First-principles data

formula	case	theory	isotropic ¹³C hyperfine coupling a [MHz]	axial ¹³C hyperfine coupling b (A∥ = a + 2b) [MHz]	net spin on the atom (in its Voronoi cell) [electrons]
cubic diamond (carbon)	nickel at a substitutional site (NiC), charge 0, spin 1, about C3v symmetry, nucleus: C with 3 C at 1.51 Å and 1 Ni at 1.77 Å, 1.77 Å from the atom with the most spin	DD-PBE0 on HSE06 geometries	-9.02	-1.66	-0.028
beta-silicon carbide	carbon-nitrogen pair (CSi–NC), 3C polytype, charge 0, spin 1/2, about C3v symmetry, nucleus: C with 4 Si at 1.88 to 1.89 Å, 5.12 Å from the atom with the most spin	PBEsol on HSE06 geometries	15.5	0.13	0.004